First-principles data

HSE06 on r2SCAN geometries predicts that an O atom (bonded to 1 In and 3 Zn at 1.93 to 2.09 Å) in a-InGaZnO4 (cooling rate 270 K/ps) (defect-free quenched configuration #7) (remark: such values missed their lab check; a learned potential made the glass) has a nuclear quadrupole coupling constant C_Q of ¹⁷O of 2.88 MHz.

r2SCAN+rVV10 predicts that an inhibitor layer of pyridine (bound by pyridine → C5H4N* + ½ H2) on bare Pt(111) (1.67 nm² cell, 0.6 molecules per nm²) has a mean interatomic distance of the C-Pt bonds to the surface of 1.97 Å, a mean interatomic distance of the N-Pt bonds to the surface of 2.03 Å, a mean Q_Bader of a molecule's largest adsorbed fragment of 0.04 e and a Δμ_z of the cell relative to the uninhibited surface, with z along the outward normal and positive meaning positive end outward of 0.87 e Å.

r²SCAN predicts that an O atom (bonded to 2 In, 1 Ga and 1 Zn; 3.49 Å from the defect) at an O vacancy (charge +2; the missing O was bonded to 3 In and 1 Zn; nearest metals In at 2.3 Å, In at 2.4 Å, In at 2.4 Å, Zn at 2.7 Å and Ga at 3.6 Å) in amorphous In-Ga-Zn-O (In:Ga:Zn = 4:1:1) (remark: such values missed their lab check; a learned potential made the glass; includes a lasting rearrangement of the glass) has a nuclear quadrupole coupling constant C_Q of ¹⁷O of -1.29 MHz and an EFG tensor asymmetry of 0.89.

CCSD(T)//ωB97X-D3(BJ) predicts that the gas-phase dissociative electron attachment e⁻ + HfEtCl → HfEt⁻ + Cl (remark: not checked against measurements; the spin-orbit correction may lower a closed shell slightly too much) has a thermodynamic threshold (T = 0 K) of 5.19 eV.

B3LYP-D4/C-PCM gives TS3 for Ga–P bond cleavage in Ga(OH)2(H2O)-PH2 (GaP cluster model) by aqueous HF2⁻ (3 further explicit waters, etchant at 1 mol/L, a path on which the metal first binds the new group; at this point: Ga-P breaks) a distance between the central Ga and the leaving P of 3.100 Å and an abs(ν_imag) of 43 cm-1.

HSE06 predicts that self-trapped holes (a peroxide at charge +2) in amorphous In-Ga-Zn oxide (In:Ga:Zn = 1:3:2) (Fermi level at the conduction band minimum, against the perfect film) (remark: a learned potential made the glass; not checked against measurements, and a related check on crystals missed) has a standard deviation over sites at the top of the valence band of the formation energy (charge +2) of 0.33 eV.

r2SCAN+rVV10 predicts that germanium-doped tetragonal Hf0.5Zr0.5O2 (P42/nmc) with 6.25% of cation sites taken by Ge and 1.56% of O sites empty without charge compensation (stress-free, Hf15Zr15Ge2O63 SQS supercell, one configuration) (remark: the tetragonal cell is distorted, and is tetragonal only on average) has a mean atomic charge of Ge from Bader analysis of 1.92 e, a mean atomic charge of Hf from Bader analysis of 2.73 e, a mean atomic charge of Zr from Bader analysis of 2.69 e and a mean atomic charge of O from Bader analysis of -1.35 e.

rev-vdW-DF2 predicts that an ordered monolayer of the thiol C4H10S (R-SH → RS* + ½ H2, R = butyl) on clean nickel (111) surface (grafting density 4.81 molecules/nm², 1 per simulation cell) (remark: this kind of calculation missed its lab check) has a monolayer thickness (top atom of the uncoated surface to top atom of the molecules, excluding H) of 6.3 Å.

ωB97M-V//ωB97X-D3(BJ) gives the gas-phase dissociative electron attachment e⁻ + LaMe2(OH) → LaMe2⁻ + OH (remark: not checked against measurements) a thermodynamic threshold (T = 0 K) of 4.59 eV.

GGA-PBEsol gives Be on Ni's site in NiSi2 in Fm-3m (remark: not checked against measurements) a trace of the relaxation volume tensor of 1.2 Å³, a strain derivative of the formation energy under tensile biaxial strain in the (001) plane of -7 meV/% and a formation energy change per unit tensile strain under [100] uniaxial stress of -2 meV/%.

r2SCAN-D4//ωB97X-D3(BJ) predicts that the gas-phase dissociative electron attachment e⁻ + BMe(OH) → BMe + OH⁻ (remark: not checked against measurements) has a thermodynamic threshold (T = 0 K) of 3.86 eV.

HSE06 predicts that the O–O complex (O_{i}–O_{i}) in α-Al2O3 in R-3c (q = +2, S = 1, approximate C1 symmetry) has a net spin magnetization summed over all Al sites of -0.02 electrons and a net spin magnetization summed over all O sites of 2.02 electrons.

r2SCAN+rVV10 gives the reaction O-[C3H9Si]* + Ru(EtCp)2 → O-Ru(EtCp)* + [C3H9Si]EtCp (Ru(EtCp)2 = bis(ethylcyclopentadienyl)ruthenium) at a full inhibitor layer of (dimethylamino)trimethylsilane (bound by SiMe3(NMe2) + H* → SiC3H9* + C2H7N; 3.9 per nm²), less one molecule per cell, on a-Ta2O5 (4.7 OH/nm²) (simulation cell cross-section 1.27 nm²) (remark: not checked against measurements; a higher saddle may lie on the way; from a constrained structure, not a true saddle; one patch of a glass that a learned potential made; the slab has a lower form) a ΔE_TS (vs. separated reactants) of 2.34 eV.

r2SCAN+rVV10 predicts that polar orthorhombic (Pca21) HfO2 ((111) film at 0% biaxial strain, uniform polarization reversal through the tetragonal structure) has a V‡ per cation site of 33.11 Å³ and a calculated energy gap (at the transition state) of 5.26 eV.

PBEsol ΔSCF on r2SCAN+rVV10 geometries gives a C atom (in C4H10N; bonded to 3 H and C, and to Ti of the surface) of reacted Ta(NtBu)(NEt2)3 (split into C12H29N3Ta (on Si and Ti) and C4H10N (on Si and Ti)) on clean (001) face of TiSi2 in the C54 structure (adsorption density 0.64 nm⁻²) (remark: not checked against measurements; the thin slab distorts; the surface is metastable, as it has a lower form; other products may be lower) a core-level C 1s binding-energy shift (relative to C bonded to 3 H and C in gaseous Ta(NtBu)(NEt2)3, 1.53 Å from its heavy neighbour, after adding the adsorbate-free surface's work function) of -1.15 eV.

HSE06 gives Cr on Cd's site in wurtzite CdS in P63mc a r_min(Cr–S), charge state q = +2 of 2.23 Å, a Cr dopant offset from the lattice site at q = +2 of 0.01 Å, a r_min(Cr–S), charge state q = +1 of 2.32 Å, a Cr dopant offset from the lattice site at q = +1 of 0.09 Å, a r_min(Cr–S), charge state q = 0 of 2.42 Å and a Cr dopant offset from the lattice site at q = 0 of 0.01 Å.

LDA gives (Ga, Cl) co-doped rutile TiO2 with 1 Ga replacing Ti and 1 Cl replacing O in 8 formula units (lowest-energy configuration in the search, zero-stress geometry, symmetry Cm, a ≤ b along the parent rutile axes) (remark: not checked against measurements; the cell is polar, so this may be a frozen ferroelectric's response; undoped rutile TiO2 comes out much too soft; includes local shifts around the defects) an ionic polarisation using formal charges of 19.9 μC cm⁻².

r²SCAN predicts that AlNi in Pm-3m ([111] tensile deformation with full transverse and shear relaxation) has an E (small strain) of 319 GPa.

a mean-field microkinetic model on optB88-vdW//rev-vdW-DF2 (worse than guessing on published processes) predicts that thermal ALD of NiSi on Ni/Si-terminated NiSi(111) from Ni(dmap)2, then SiHCl3, then H2 (doses: 10 Pa for 2 s then 100 Pa for 10 s then 100 Pa for 10 s, with 5 s purges, dmap: 1-dimethylamino-2-propoxide) (remark: this model missed its lab check; the precursor already loosens a ligand as it lands; the model has no sink for the precursor's carbon, so any that stays limits growth; saturation is unsure, as dense layers rebuild the surface; self-limited growth, off the film's composition, with solid SiO2 favoured) has a net areal density of Ni atoms added per cycle at 400 °C of 1.4 atoms/nm² and a net areal density of Si atoms added per cycle at 400 °C of 0.00 atoms/nm².

BEEF-vdW on rev-vdW-DF2 geometries gives an ordered monolayer of the thiol C12H26S (R-SH → RS* + ½ H2, R = dodecyl) on clean iridium (111) surface (grafting density 5.24 molecules/nm², 1 per simulation cell) (remark: not checked against measurements; a thicker slab probably binds a little more strongly) a reaction energy per molecule relative to the uncoated surface and gas-phase molecules (negative = favorable) of -2.11 eV.

PBEsol on HSE06 geometries predicts that the N–F complex (N_{C}–F_{i}) in 4H-SiC (4H polytype, charge +1, spin 1/2, on the quasi-cubic site of C, about Cs symmetry, nucleus: C with 4 Si at 1.88 to 1.92 Å, 3.12 Å from the atom with the most spin, mean of 2 alike) (remark: this charge is never the stable one) has a ¹³C isotropic hyperfine parameter a_iso of 2.98 MHz, a b(¹³C) (where A∥ = a + 2b) of 1.80 MHz and a spin-up minus spin-down electron count in the atom's Voronoi cell of 0.015 electrons.

B2GP-PLYP-D3(BJ)//ωB97X-D3(BJ) predicts that the gas-phase ion-pair formation e⁻ + SiCl2(OSiMe3) → SiCl(OSiMe3)⁺ + Cl⁻ + e⁻ (remark: not checked against measurements) has a thermodynamic threshold (T = 0 K) of 7.90 eV.

r²SCAN predicts that Cd diffusion along the Σ9 (221)[1-10] symmetric tilt grain boundary in fcc Cu (remark: this method missed its lab check) has a total activation energy for diffusion along [1-10] of 0.80 eV and a total activation energy for diffusion along [11-4] of 1.30 eV.

r2SCAN+rVV10 predicts that Mg-doped zincblende Al0.67Sc0.33N (18.8% cation substitution) with charge-compensating vacancies on 6.25% of the N sites (stress-free, Al23Sc16Mg9N45 SQS supercell, one configuration) (remark: the same calculation in HSE06 missed its lab check) has a calculated energy gap (counting any defect levels) of 1.46 eV.